Computed values

H_i near the Al₂O₃/4H-SiC(0001) interface, 5.2 Å into the 4H-SiC from interface 1, the Si face, (0001), of 4H-SiC against Al2O3, bonded to 1 C + 1 Si at charge +1, bonded to 4 Si at charge -1, Fermi level at the VBM of 4H-SiC, against H2 molecules | HISS (remark: one site in one model; not checked against measurements) | formation energy (charge +1) 0.35 eV | formation energy (charge 0) 3.27 eV | formation energy (charge -1) 4.65 eV
non-crystalline Al₂O₃ with 7.2 surface OH groups per square nanometer, inhibitor layer of CF3COOH (bound by CF3COOH + OH* → C2O2F3* + H2O), supercell area 1.11 nm², surface density 0.9 molecules per nm² | r²SCAN+rVV10 (remark: one patch of a glass that a learned potential made; the slab has a lower form) | mean length of the O-Al bonds to the surface 2.06 Å | mean Bader charge of a molecule's largest adsorbed fragment -0.92 e | change in the cell's dipole moment from the uninhibited surface (positive if its positive end points outward) 0.01 e Å
amorphous InGaZnO4 of low density (5.24 g/cm³), Ga atom (bonded to 4 O; 3.47 Å from the defect) at an O vacancy (charge 0; the missing O was bonded to 1 In, 1 Ga and 1 Zn; nearest metals Ga at 1.5 Å, Zn at 1.7 Å, In at 2.3 Å, Zn at 3.0 Å and Zn at 3.2 Å) | r2SCAN (remark: such values missed their lab check; a learned potential made the glass; the structure isn't a minimum in HSE06) | quadrupole coupling C_Q of ⁷¹Ga 11.4 MHz | field-gradient asymmetry η 0.65
an interstitial O2 molecule in amorphous In-Ga-Zn oxide (In:Ga:Zn = 2:3:1), at a site beside a void where it rests at charge 0 as a triplet O2 molecule, with O bonded to no metal, and O bonded to no metal | HISS (remark: a learned potential made the glass; not checked against measurements, and a related check on crystals missed; one site in one model) | transition level below conduction band (0/-2) 1.10 eV
α-cristobalite SiO₂(101) surface with 4.9 single silanol groups per nm², C atom (in a molecule with no bond to the surface; bonded to 2 H, N and C; one of 2 alike) of intact adsorbed trimethyl(pyrrolidino)silane, surface concentration Γ = 0.61 nm⁻² | PBEsol ΔSCF on r²SCAN+rVV10 geometries (remark: its lab check passed, but had no case like this) | core-level C 1s binding energy (from the vacuum level of the adsorbate-free surface, calibrated to one measured line) 291.20 eV
clean Ru(0001) compared with amorphous SiO₂ with an OH density of 4.1 nm⁻², initial uptake of tricarbonyl(2,3-dimethylbutadiene)ruthenium after the inhibitor (dimethylamino)trimethylsilane (100 Pa; a full layer wherever it stays), precursor partial pressure 10 Pa | transition-state theory on r²SCAN+rVV10 (no better than guessing on published processes) (remark: this method missed its lab check on sticking probabilities; first steps on ideal surfaces, not a film's selectivity; one patch of a glass that a learned potential made; the slab has a lower form; this approach missed its lab check on selectivity; uptake on Ru(0001) is rough; uptake on SiO2 is rough) | log10 of the uptake rate on Ru(0001) over that on SiO2 (150 °C) 30.5 | log10 of the uptake rate on Ru(0001) over that on SiO2 (250 °C) 24.8
gas-phase dissociative electron attachment e⁻ + Si(NMe2)3(OEt) → Si(NMe2)3⁻ + OEt | r²SCAN-D4//ωB97X-D3(BJ) (remark: not checked against measurements; a structure keeps a stray imaginary mode) | thermochemical threshold energy at 0 K 3.91 eV
Sc(Me-amd)2 adsorbed on Sc/Si-terminated ScSi(010) (axes c < a < b), Me-amd: N,N'-dimethylacetamidinate | rev-vdW-DF2 (remark: the program warned about an electronic state) | net Bader charge on the adsorbate -0.90 e | work function change on adsorption (one adsorbate per 1.6 nm²) -0.48 eV | highest harmonic wavenumber of the adsorbate 3057 cm-1
reaction Ru(tmm)* + O* → Ru(CH2C(CH)CH2)* + OH* on Ru(0001), tmm: trimethylenemethane | rev-vdW-DF2 | C-H distance in the transition state (breaking bond) 1.52 Å | H-O distance in the transition state (forming bond) 1.27 Å | magnitude of the transition state's imaginary frequency (rigid slab) 1550 cm-1 | net Bader charge on the adsorbate in the transition state -1.10 e | zero-point correction to the forward barrier -0.08 eV
NiAl(110) surface carrying 17.3 adsorbed oxygen atoms per nm², with no adsorbates beforehand, 0.92 nm² slab cell | r²SCAN+rVV10 (remark: a rebuilt layer, which a real surface needn't reach; r2SCAN+rVV10's magnetism here may be an artefact; this method missed its lab check on level shifts) | work function 6.16 eV | change in work function from the unmodified surface 1.29 eV
wz-AlN:Zn,Ti with 8.33% Zn and 8.33% Ti as percentages of all cation sites, (0001) film, +2% biaxial strain, one Al₄₀Zn₄Ti₄N₄₈ SQS | PBEsol (remark: not checked against measurements) | static permittivity perpendicular to c (at fixed strain) 9.74 | static permittivity along c (at fixed strain) 13.39
AlCl₃ on Ge(111) terminated by one H atom per surface Ge atom, adsorbed as the whole molecule, 0.80 per square nanometre | rev-vdW-DF2//r²SCAN+rVV10 (remark: not checked against measurements; counts from the monomer, though the vapour can be largely dimers) | adsorption energy (negative if bound) -0.70 eV
amorphous In-Ga-Zn oxide (In:Ga:Zn = 2:2:1), In atom (bonded to 6 O at 2.13 to 2.51 Å), defect-free, quenched sample 8 | r²SCAN with semicore states (remark: such values missed their lab check, which had only other elements; a learned potential made the glass) | quadrupole coupling C_Q of ¹¹⁵In -154 MHz
amorphous Ga₂O₃, Ga atom (neighbours O at 1.90, 1.93, 1.94, 1.98 and 2.01 Å; nearest metal Ga at 2.81 Å; 5.56 Å from the defect) at interstitial H (charge 0; as a hydroxyl; nearest metals Ga at 2.4 Å, Ga at 2.6 Å, Ga at 2.6 Å, Ga at 3.2 Å and Ga at 3.2 Å) | HSE06 on r²SCAN geometries (remark: not checked against measurements; a learned potential made the glass; this method's Ga and In couplings were 30 to 70% too small in two measured radicals; the isotropic part lacks core polarization; this form is never the stable one in HSE06) | isotropic ⁶⁹Ga hyperfine coupling 78.5 MHz | principal ⁶⁹Ga hyperfine value (smallest in size) 76.5 MHz | principal ⁶⁹Ga hyperfine value (middle in size) 76.8 MHz | principal ⁶⁹Ga hyperfine value (largest in size) 82.2 MHz
AlSb [F4̄3m, cubic], Al-site As at the (111) ISF, defect charge of 0 | r²SCAN (VASP) (remark: not checked against measurements) | segregation energy (on the site nearest the fault plane, negative if bound) -0.127 eV | change in the fault energy per 1% of sites (of the Al sites, estimated for a dilute random solution) -1.9 mJ/m²
stack of HfO2/SiO2 on Si0.75Ge0.25(001) strained to Si, interface 4, the lower (001) face of Si0.75Ge0.25 against SiO2 | HISS (remark: one small model of the interface; the alloy is an ordered stand-in; the same calculation in HSE06 missed its lab check) | valence band offset (VBM of Si0.75Ge0.25 less that of amorphous SiO2) 4.61 eV | conduction band offset (CBM of amorphous SiO2 less that of Si0.75Ge0.25) 2.75 eV
amorphous In-Ga-Zn oxide (In:Ga:Zn = 1:3:2), O atom (of a hydroxyl; neighbours Zn at 1.97 Å (which has 4 O), In at 2.11 Å (6 O); H at 0.984 Å; 0.98 Å from the defect) at interstitial H (charge +1; as a hydroxyl; nearest metals Zn at 2.5 Å, In at 2.7 Å, Zn at 2.8 Å, Ga at 3.0 Å and Zn at 3.0 Å), 1 eV broadening, energy scale calibrated to ZnO's measured peak | LAK with a full core hole on r²SCAN geometries (remark: such values missed their lab check; a learned potential made the glass) | onset of the O K-edge absorption (where the cross-section reaches 0.25 Mb) 533.63 eV | centroid of the O K-edge absorption (over 528 to 548 eV) 539.15 eV | peak energy of the O K-edge absorption (the only peak) 538.7 eV
amorphous In-Ga-Zn-O (In:Ga:Zn = 5:1:3), Zn atom (bonded to 4 O at 1.90 to 2.47 Å), undefected host, quenched structure no. 2 | HSE06 on r²SCAN geometries (remark: such values missed their lab check; a learned potential made the glass) | quadrupole coupling C_Q of ⁶⁷Zn 41.6 MHz
bare Cu(111), F atom (bonded to Ge, and to Cu of the surface; F-Ge 1.82 Å, F-surface Cu 2.11 Å) of intact adsorbed GeF4, coverage 1.14 per nm² | PBEsol ΔSCF on r²SCAN+rVV10 geometries (remark: its lab check passed, but had no case like this; at best metastable, as a reacted form is lower) | core-level F 1s binding energy (from the Fermi level, calibrated to one measured line) 683.85 eV
bare Al(100) following fluorine adsorption, 18.9 × 10¹⁴ cm⁻² F added, 1.27 nm² slab cell | r²SCAN+rVV10 (remark: a rebuilt layer, which a real surface needn't reach) | mean Bader charge before the modification (surface Al bonded to 1 F of the added atoms) 0.00 e | mean length of the intact back bonds to Al before the modification (surface Al bonded to 1 F of the added atoms) 2.842 Å | mean length of the intact back bonds to Al after the modification (surface Al bonded to 1 F of the added atoms) 2.803 Å
XeF₂ at the β-Si₃N₄(0001) surface with F and NH densities of 6.0 and 6.0 per nm², coverage 0.67 per nm², reacted: split into Xe (unbound) and 2 × F (on Si), 2 Xe-F bonds opened | RPBE-D3//r²SCAN+rVV10 (remark: not checked against measurements; other products may be lower) | reactive adsorption energy from the gas (negative if exothermic) -0.53 eV
wurtzite-type CoO(0001) surface with a bridging OH coverage of 5.7 nm⁻² (model of the native oxide of Co), reaction O-H* + Hf(OiPr)4 → O-Hf(OiPr)3* + iPrOH (Hf(OiPr)4 = tetraisopropoxohafnium), in-plane cell area 1.40 nm² | r²SCAN+rVV10 | H-O distance at the transition state (a bond that the reaction forms) 1.14 Å | Hf-O distance at the transition state (a bond that the reaction forms) 2.20 Å | O-H distance at the transition state (a bond that the reaction breaks) 1.30 Å | Hf-O distance at the transition state (a bond that the reaction breaks) 2.20 Å | lower bound on the transition state's imaginary frequency 774 cm-1 | zero-point correction to the transition-state energy (relative to the separated reactants) -0.06 eV
pair of neutral Fe and Te atoms in vacuum, lowest state found, referenced to the free atoms | scalar-relativistic MP2 (remark: not checked against measurements) | interaction energy (0.3 Å apart) 8468.2 eV | interaction energy (0.35 Å apart) 5723.8 eV | interaction energy (0.4 Å apart) 4004.8 eV | interaction energy (0.45 Å apart) 2891.6 eV | interaction energy (0.5 Å apart) 2083.6 eV | interaction energy (0.6 Å apart) 1113.0 eV
Ta [Im3̄m, cubic], substitutional La | RPBE + defect scattering theory | residual resistivity in the dilute limit 4.07 μΩ cm per at.%